First-principles data

crystal; symmetry; case; method; remark; lattice thermal conductivity at 300 K (free paths limited by boundaries to 20 nm) [W/(m K)]; lattice thermal conductivity at 300 K (free paths limited by boundaries to 100 nm) [W/(m K)]; lattice thermal conductivity at 300 K (free paths limited by boundaries to 1000 nm) [W/(m K)]
MgO; Fm-3m, no. 225; C dopant on an O site, charge +4, C relaxed off the site, like an interstitial beside a vacancy, no free-carrier scattering, 1e20 defects/cm³; PBEsol (partly with r²SCAN force constants) + T-matrix and Boltzmann transport; "the same calculation in r2SCAN missed its lab check on dopants that give free carriers; the defect's scattering is probably a little low"; 13.2; 18.8; 24.6